ZB indium monophosphide, complex of a tin-on-indium substitution and hydrogen in an interstitial position, charge 0, atom: Sn with 4 P at 2.61 to 3.11 Å, part of the defect / r2SCAN ΔSCF (remark: such values missed their lab check, which had only other elements; one k-point can split like atoms by about 0.3 eV) / Sn 3d core-level shift with respect to Sn_In in the +1 charge state: -1.25 eV / initial-state Sn 3d binding-energy shift with respect to the Sn_In defect with charge +1: -1.29 eV / final-state screening term in ΔEB(Sn 3d) relative to Sn_In(q = +1): 0.04 eV